NaCa4Ti4NbSi5O25 (P1) / r2SCAN+U / density ρ: 3.59 g/cm3 / energy relative to competing phases: 1 meV/atom
Cs2AgNbS4 (Fddd) / r2SCAN+rVV10 / density ρ: 3.89 g/cm3 / energy relative to competing phases: -35 meV/atom / cohesion energy: 4.19 eV per atom
Hf4MnBi2 (I4/mcm) / r2SCAN+rVV10 / density ρ: 12.44 g/cm3 / energy relative to competing phases: -84 meV/atom / cohesion energy: 5.37 eV per atom / DOS at the Fermi level: 0.50 per eV per atom
Sn3Te2Se (P-3m1) / r2SCAN+rVV10 / density ρ: 6.34 g/cm3 / energy relative to competing phases: 18 meV/atom / cohesion energy: 3.32 eV per atom / DOS at the Fermi level: 0.01 per eV per atom
CrSi2-type TaGe2 / r2SCANh / density ρ: 11.35 g/cm3 / energy relative to competing phases: 28 meV/atom [experimental value: density = 11.392 g/cm³ (CrSi2 type, X-ray density)]
Ca7Ga3N2 (Cmmm) / PBEsol / density ρ: 3.18 g/cm3 / energy relative to competing phases: 18 meV/atom / DOS at the Fermi level: 0.56 per eV per atom
Mn3Pt7 (C2/m) / r2SCAN / density ρ: 16.99 g/cm3 / energy relative to competing phases: 20 meV/atom / cohesion energy: 5.47 eV per atom / DOS at the Fermi level: 0.66 per eV per atom
Cs8Cd7In8RuF48 (Cm) / PBE0 / density ρ: 4.69 g/cm3 / energy relative to competing phases: 5 meV/atom
KZn4As2P (R-3m) / r2SCAN+rVV10 / density ρ: 4.82 g/cm3 / energy relative to competing phases: 30 meV/atom / cohesion energy: 2.53 eV per atom
FeCoB (Fmmm) / r2SCAN / density ρ: 7.89 g/cm3 / energy relative to competing phases: 45 meV/atom / cohesion energy: 5.39 eV per atom / DOS at the Fermi level: 0.51 per eV per atom
Bi2Sn3Se6 (R-3m) / r2SCAN / density ρ: 6.57 g/cm3 / energy relative to competing phases: 24 meV/atom / cohesion energy: 3.09 eV per atom [experimental value: Bi2Sn3Se6 (cubic, Fm-3m): density = 6.5578 g/cm³ (calculated from X-ray cell)]
CsCl-type ScCo / r2SCAN / density ρ: 5.58 g/cm3 / cohesion energy: 4.67 eV per atom / DOS at the Fermi level: 0.285 per eV per atom
Cd4GeSe6 (Cc) / r2SCAN+rVV10 / density ρ: 5.69 g/cm3 / energy relative to competing phases: 1 meV/atom / cohesion energy: 2.93 eV per atom [experimental value: density = 5.57 g/cm³ (monoclinic, experimental density)]
YPb2 (P6/mmm) / r2SCAN / density ρ: 9.39 g/cm3 / energy relative to competing phases: 239 meV/atom / cohesion energy: 3.52 eV per atom / DOS at the Fermi level: 0.59 per eV per atom
InSnCl3 (R-3) / rev-vdW-DF2 / density ρ: 3.65 g/cm3 / energy relative to competing phases: 31 meV/atom
Ca7Pt24GeO48 (Cmm2) / HSE06 / density ρ: 10.28 g/cm3 / energy relative to competing phases: 35 meV/atom
Rh2As (Fm-3m) / r2SCAN / density ρ: 10.11 g/cm3 / energy relative to competing phases: -120 meV/atom / cohesion energy: 5.10 eV per atom / DOS at the Fermi level: 0.34 per eV per atom
Ca2SnO4 (Pbam) / r2SCAN+rVV10 / density ρ: 4.84 g/cm3 / energy relative to competing phases: -24 meV/atom / cohesion energy: 5.56 eV per atom
NaCa4B3N6 (Im-3m) / r2SCAN / density ρ: 2.65 g/cm3 / energy relative to competing phases: -18 meV/atom / cohesion energy: 5.33 eV per atom
La2Ni3Rh (R-3m) / r2SCAN / density ρ: 9.16 g/cm3 / energy relative to competing phases: 42 meV/atom / cohesion energy: 4.95 eV per atom / DOS at the Fermi level: 0.67 per eV per atom
pyrochlore Cu2Hg2SF6 / r2SCAN / density ρ: 7.24 g/cm3 / energy relative to competing phases: 4 meV/atom / cohesion energy: 3.02 eV per atom / DOS at the Fermi level: 0.29 per eV per atom
K2AgP (Cmcm) / r2SCAN+rVV10 / density ρ: 3.29 g/cm3 / energy relative to competing phases: -45 meV/atom / cohesion energy: 2.58 eV per atom
AgHg2InTe4 (I-42m) / r2SCAN / density ρ: 6.77 g/cm3 / energy relative to competing phases: 0 meV/atom / cohesion energy: 2.20 eV per atom / DOS at the Fermi level: 0.00 per eV per atom
TlMo3Se3 (P63/m) / r2SCAN / density ρ: 7.45 g/cm3 / energy relative to competing phases: -62 meV/atom / cohesion energy: 4.38 eV per atom